DFT results

crystal  system  method  remark  result
amorphous WO3 with 4.1 OH per nm² (a model of tungsten's native oxide), carrying the product of Mo(PhEt)2 → Mo(PhEt)* + PhEt  reaction Mo(PhEt)* + H2 → MoH(PhEt·H)*, lateral cell area 1.46 nm², under 10 Pa of gas  transition-state theory on optB88-vdW//r2SCAN+rVV10  not checked against measurements; a higher saddle may lie on the way; a lower path may exist; one patch of a glass that a learned potential made; the precursor's own reaction is doubtful; the product can fall back, so it assumes a further step that takes 1 s; with estimated vibrations  log10(r_net / s⁻¹) per site at 150 °C, competing reactions neglected -11.5; log10(r_net / s⁻¹) per site at 250 °C, competing reactions neglected -11.3; log10(r_net / s⁻¹) per site at 350 °C, competing reactions neglected -11.1; log10(r_net / s⁻¹) per site at 450 °C, competing reactions neglected -11.0
clean Cu(100)  reaction Ru(EtCp)2 → C14H17Ru* + H* (by C-H scission; Ru(EtCp)2 = bis(ethylcyclopentadienyl)ruthenium) at a full inhibitor layer of aniline (bound by aniline → C6H6N* + ½ H2; 3.9 per nm²), less one molecule per cell,, lateral cell area 1.01 nm², under 10 Pa of gas  transition-state theory on optB88-vdW//r2SCAN+rVV10  not checked against measurements; the inhibitors move aside, over an unknown barrier; with estimated vibrations  log10 of the reverse rate constant in s⁻¹ at 250 °C 6.6; log10 of the reactive sticking probability at 250 °C -6.9
amorphous HfO2 surface bearing 6.7 OH groups per nm²  reaction O-H* + Hf(MeCp)2Me(OMe) → O-Hf(MeCp)2Me* + MeOH (Hf(MeCp)2Me(OMe) = methoxo(methyl)bis(methylcyclopentadienyl)hafnium) at a full inhibitor layer of ethanol (bound by EtOH + OH* → C2H5O* + H2O; 5.9 per nm²), slab cell with a surface area of 1.19 nm²  ωB97M-V//r2SCAN+rVV10  not checked against measurements; a surface atom is drawn up, over an unknown barrier; one patch of a glass that a learned potential made  E(adsorbed products) − E(separated reactants) 1.22 eV
amorphous SiO2 surface bearing 4.1 OH groups per nm²  reaction CoCp(CO)2 → Co(C5H5)(CO)* + CO (CoCp(CO)2 = dicarbonyl(cyclopentadienyl)cobalt) at a full inhibitor layer of bis(dimethylamino)dimethylsilane (bound by SiMe2(NMe2)2 + H* → SiC4H12N* + C2H7N; 2.1 per nm²), less one molecule per cell,, lateral cell area 1.45 nm², under 10 Pa of gas  transition-state theory on ωB97M-V//r2SCAN+rVV10  not checked against measurements; one patch of a glass that a learned potential made; the reference layer relaxed to a lower form; the slab has a lower form; with estimated vibrations  log10 k_fwd (k_fwd in s⁻¹, adsorbed reactant) at 250 °C -2.9
clean Ru(0001)  reaction [C5H6O2]H* + CoCp2 → [C5H6O2]Co(C5H5)* + CpH (CoCp2 = bis(cyclopentadienyl)cobalt) at a full inhibitor layer of acetylacetone (enol) (bound by Hacac → C5H7O2* + ½ H2; 2.5 per nm²), lateral cell area 1.57 nm², under 10 Pa of gas  transition-state theory on r2SCAN+rVV10  not checked against measurements; with estimated vibrations  log10(r_net / s⁻¹) per site at 150 °C, competing reactions neglected -13.2; log10(r_net / s⁻¹) per site at 250 °C, competing reactions neglected -10.9; log10(r_net / s⁻¹) per site at 350 °C, competing reactions neglected -9.2
clean W(110)  reaction SiH3(NSi2H6) → SiH2(NSi2H6)* + H* at a full inhibitor layer of aniline (bound by aniline → C6H6N* + ½ H2; 2.7 per nm²), less one molecule per cell,, slab cell with a surface area of 1.48 nm²  rev-vdW-DF2//r2SCAN+rVV10  not checked against measurements  E(adsorbed products) − E(separated reactants) -4.12 eV
TiN(111) with a full O overlayer on the next-layer N sites, a third of it H-terminated, carrying O-MoOCl3* from MoOCl4 + O-H* → O-MoOCl3* + HCl  reaction MoOCl3* + H2 → MoHCl3(OH)*, lateral cell area 0.93 nm², under 10 Pa of gas  transition-state theory on rev-vdW-DF2//r2SCAN+rVV10  not checked against measurements; other bonds change too; the precursor's own reaction is doubtful; with estimated vibrations  log10 k_fwd (k_fwd in s⁻¹, adsorbed reactant) at 250 °C -4.0
wurtzite CoO(0001) with 5.7 bridging OH per nm² (a model of cobalt's native oxide), carrying the product of Ru(tmm)(CO)3 → C7H5O3Ru* + H* (by C-H scission, and then H2O leaves to the gas, taking the surface's OH with it)  reaction Ru(CO)3(C4H5)* + H2 → Ru(CO)2(C4H5)(H2)* + CO, lateral cell area 1.40 nm², under 10 Pa of gas  transition-state theory on r2SCAN+rVV10  not checked against measurements; a lower path may exist; the precursor's own reaction is doubtful  log10(r_net / s⁻¹) per site at 150 °C, competing reactions neglected -16.4; log10(r_net / s⁻¹) per site at 250 °C, competing reactions neglected -12.7; log10(r_net / s⁻¹) per site at 350 °C, competing reactions neglected -10.2; log10(r_net / s⁻¹) per site at 450 °C, competing reactions neglected -8.3
Cu2O(100) with 5.6 bridging OH per nm² (a model of copper's native oxide), carrying the product of O-H* + MoF6 → O-MoF5* + HF  H2 adsorbed, 1.43 nm² cell  optB88-vdW//r2SCAN+rVV10  not checked against measurements; the precursor's own reaction is doubtful  molecular ΔE_ads (negative for binding) -0.07 eV
a-Al2O3 (F coverage: 7.2 nm⁻²)  tetrakis(tert-butoxo)hafnium adsorbed, slab cell with a surface area of 2.22 nm²  transition-state theory on r2SCAN+rVV10  not checked against measurements; includes a rearrangement of the surface; one patch of a glass that a learned potential made; the slab has a lower form  activation energy for molecular desorption from the Arrhenius equation at 250 °C 2.65 eV; log10 A (s⁻¹), molecular desorption, 250 °C 23.6; log10 k_des (k_des in s⁻¹) for desorption of the intact molecule at 150 °C -7.9; log10 k_des (k_des in s⁻¹) for desorption of the intact molecule at 250 °C -1.9; log10 k_des (k_des in s⁻¹) for desorption of the intact molecule at 350 °C 2.2; log10 k_des (k_des in s⁻¹) for desorption of the intact molecule at 450 °C 5.2
clean Pt(111)  reaction MoO2(acac)2 → MoO2(acac)* + acac* (MoO2(acac)2 = bis(acetylacetonato)dioxomolybdenum), slab cell with a surface area of 1.67 nm²  r2SCAN+rVV10  this method missed its lab check on barriers; a lower path may exist; a structure isn't fully relaxed; the saddle covers only part of the step  activation barrier relative to the adsorbed state 1.64 eV; saddle-point energy relative to the isolated reactants -0.99 eV
amorphous TiO2 surface bearing 4.1 OH groups per nm²  reaction O-H* + Ru(dmpd)2 → O-Ru(dmpd)* + Hdmpd (Ru(dmpd)2 = bis(2,4-dimethylpentadienyl)ruthenium), lateral cell area 1.46 nm², under 10 Pa of gas  transition-state theory on optB88-vdW//r2SCAN+rVV10  r2SCAN+rVV10 missed its lab check on sticking probabilities; an upper limit; one patch of a glass that a learned potential made  log10(r_net / s⁻¹) per site at 150 °C, competing reactions neglected 2.2; log10(r_net / s⁻¹) per site at 250 °C, competing reactions neglected 4.0; log10(r_net / s⁻¹) per site at 350 °C, competing reactions neglected 4.0
(2×1) oxygen-covered Mo(110) surface (½ ML in threefold sites)  MoO2Cl2 adsorbed on a full inhibitor layer of butanethiol (bound by BuSH → C4H9S* + ½ H2; 5.0 per nm²), lateral cell area 1.82 nm², under 10 Pa of gas  transition-state theory on r2SCAN+rVV10  not checked against measurements; with estimated vibrations  log10 θ_mol,eq (fractional, non-reactive) at 400 °C -7.9
disordered RuO2 layer on Ru(0001), with 3.8 OH per nm² (a model of ruthenium's native oxide)  (cyclopentadienyl)trimethoxohafnium adsorbed, 1.57 nm² cell  r2SCAN+rVV10  includes a change of the surface's moments; includes a rearrangement of the surface; one patch of a glass that a learned potential made  d_min(Hf_molecule–O_surface) 2.17 angstrom; d_min(O_molecule–Ru_surface) 1.98 angstrom; max. Δd/d0 of the molecule's Hf-O bonds on adsorption 13 %; net QTAIM (Bader) charge of the adsorbed species 0.42 e
non-crystalline Si3N4 with 4.3 surface NH2 and 4.3 surface NH per square nanometer  reaction N-H* + Mn(EtCp)2 → N-Mn(EtCp)* + EtCpH (Mn(EtCp)2 = bis(ethylcyclopentadienyl)manganese), lateral cell area 1.16 nm², under 10 Pa of gas  transition-state theory on rev-vdW-DF2//r2SCAN+rVV10  this method missed its lab check on sticking probabilities; crowded by its periodic images; includes a change of spin, on which the methods differ by about 1 eV; its edge-sharing tetrahedra may be unusually reactive; one patch of a glass that a learned potential made; the slab has a lower form  kB T² d ln k/dT for the reaction from the adsorbed state at 250 °C 1.58 eV
Si(100)-(2×1), with one OH and one H on each dimer, and every OH on the same side of the row  HfCl4 adsorbed on a full inhibitor layer of (dimethylamino)trimethylsilane (bound by SiMe3(NMe2) + H* → SiC3H9* + C2H7N; 3.4 per nm²), 1.18 nm² cell, gas at 10 Pa  transition-state theory on optB88-vdW//r2SCAN+rVV10  not checked against measurements; with estimated vibrations  log10 θ_mol,eq (fractional, non-reactive) at 250 °C -9.3
hydroxylated monoclinic ZrO2(-111), with 4.5 bridging OH per nm², carrying the product of O-H* + RuCpEt(CO)2 → O-RuEt(CO)2* + CpH  reaction RuEt(CO)2* + H2 → RuH(CO)2* + C2H6, lateral cell area 1.33 nm², under 10 Pa of gas  transition-state theory on r2SCAN+rVV10  not checked against measurements; a higher saddle may lie on the way; the reference surface relaxed to a lower form  kB T² d ln k/dT for the reaction from the adsorbed state at 250 °C 0.57 eV; log10 of the pre-exponential factor for the reaction from the adsorbed state in s⁻¹ at 250 °C 9.7; log10 k_fwd (k_fwd in s⁻¹, adsorbed reactant) at 250 °C 4.2; log10 of the reverse rate constant in s⁻¹ at 250 °C -0.5; log10 of the reactive sticking probability at 250 °C -8.5